Computed values

Calculations on TeOBr⁺ → Br⁺ + TeO in the gas phase with ωB97M-V//ωB97X-D3(BJ) (remark: not checked against measurements) yield a ΔE<sub>diss</sub>(0 K) of 4.60 eV.
Calculations on a pair made of a F substitutional on C and a Si-on-C antisite defect (F<sub>C</sub>–Si<sub>C</sub>) in 4H-silicon carbide (space group #186) (4H polytype, +3 charge state, C1 symmetry) with DFT-r2SCAN (remark: the structure may be metastable in r2SCAN) yield a shortest F–Si bond length at the defect of 1.807 Å and a net integrated spin magnetization of 0 μB.
Calculations on a Zn atom (neighbours O at 1.97, 2.02, 2.02 and 2.22 Å; H at 1.67 Å; nearest metal Zn at 2.86 Å; 1.67 Å from the defect) at interstitial H (charge 0; as H on metal; nearest metals Zn at 1.7 Å, Zn at 1.7 Å, Zn at 2.6 Å, Zn at 2.8 Å and Zn at 2.9 Å) in amorphous indium zinc oxide with an atomic In:Zn ratio of 1:5 with LAK on r²SCAN geometries (remark: a learned potential made the glass; the isotropic part lacks core polarization; this form is never the stable one in HSE06) yield a ⁶⁷Zn isotropic hf coupling of -39.4 MHz, a ⁶⁷Zn hyperfine coupling A<sub>xx</sub> (smallest-magnitude principal value) of -24.5 MHz, a principal value of A(⁶⁷Zn) with the second-largest magnitude of -34.7 MHz and a ⁶⁷Zn hyperfine principal value (largest in magnitude) of -59.0 MHz.
With r²SCAN+rVV10, we obtain for the reaction La-O + NH3 → La-NH2 + H-O of one molecule with one La-O bond in amorphous-phase LaAlO<sub>3</sub> (for cleavage of one typical La–O bond of length 2.59 Å, La center bound to 7 O, departing O bound to 1 Al and 3 La, angles at O of 92°, 99° and 102° to the bond) (remark: this method missed its lab check on reaction energies; a learned potential made the glass; other bonds change too; the search is unsure in glasses with a metal) a ΔG of reaction at 25 °C, 1 bar per gas of 1.84 eV, a ΔG of reaction at 400 °C, 1 bar per gas of 2.47 eV and a ΔG of reaction at 900 °C, 1 bar per gas of 3.28 eV.
Calculations on the reaction Mo(NH)* → Mo* + NH* on Mo/N-terminated β-Mo2N(001) with RPBE//rev-vdW-DF2 (remark: the program warned about an electronic state; the saddle has no imaginary mode on a rigid slab; the barrier may be too low, as DFT didn't follow the whole path) yield an E<sub>a</sub> from the adsorbed reactant of 1.08 eV.
With ωB97M-V//ωB97X-D3(BJ), we obtain for the gas-phase ion-pair formation e⁻ + InF3(py) → InF2(py)⁺ + F⁻ + e⁻ (py: pyridine) (remark: not checked against measurements) a reaction threshold energy from thermochemistry at 0 K of 8.34 eV.
With binary-encounter-Bethe (BEB) theory on Hartree-Fock orbitals with an ωB97M-V threshold, we obtain for gaseous Si(SH)3 (name: tris(sulfanyl)silicon) (remark: not checked against measurements) a k<sub>iz</sub> (Maxwellian, T<sub>e</sub> = 2 eV) of 7.2e-16 m³/s, a k<sub>iz</sub> (Maxwellian, T<sub>e</sub> = 3 eV) of 4.8e-15 m³/s, a k<sub>iz</sub> (Maxwellian, T<sub>e</sub> = 5 eV) of 2.7e-14 m³/s and a k<sub>iz</sub> (Maxwellian, T<sub>e</sub> = 10 eV) of 1.2e-13 m³/s.
With DFT-r2SCAN, we obtain for sigma-9 (221)[1-10] symmetric tilt grain boundary in bcc Mo containing C (site of lowest segregation energy, one solute atom per 0.89 nm²) a nearest Mo neighbour distance from the C solute of 2.08 Å, a Bader charge on the C solute atom of -1.54 e and a V<sub>Voronoi</sub> of the C solute of 9.9 Å³.
Calculations on wurtzite AlN with Sc on 8.33% of the cation sites ((0001) film at -3% biaxial strain, one quasi-random Al44Sc4N48 cell, uniform polarization reversal through the layered hexagonal structure) with DFT-r2SCAN (remark: not checked against measurements) yield an energy barrier for polarization reversal of 645.2 meV per formula unit and an energy offset of the reversed-polarization state from the starting state, without dopant migration of 0.0 meV per formula unit.
Calculations on the Ar–Mo pair (neutral atoms, isolated) (lowest electronic state obtained, classical binary collision, repulsive part of the potential only, energy in the centre-of-mass frame) with scalar-relativistic LDA (remark: not checked against measurements) yield a diffusion cross-section Q⁽¹⁾ at E = 100 eV of 4.02 Å², a diffusion cross-section Q⁽¹⁾ at E = 300 eV of 2.43 Å², a diffusion cross-section Q⁽¹⁾ at E = 1000 eV of 1.25 Å² and a diffusion cross-section Q⁽¹⁾ at E = 3000 eV of 0.603 Å².
Calculations on HCOOH on F-functionalized α-cristobalite SiO<sub>2</sub>(101) (4.9 F per nm²) (0.61 intact molecules per nm²) with rev-vdW-DF2//r²SCAN+rVV10 (remark: not checked against measurements) yield an adsorption energy, defined as E(adsorbate/surface) − E(surface) − E(free adsorbate) of -0.37 eV.
With rev-vdW-DF2, we obtain for Al(Me-amd)Cl adsorbed on Al-terminated RuAl(100) (Me-amd: N,N'-dimethylacetamidinate) (remark: this method missed its lab check) a formation energy with Al(s), CH<sub>4</sub>(g), NH<sub>3</sub>(g), HCl(g) and H<sub>2</sub>(g) as reference species of 0.86 eV.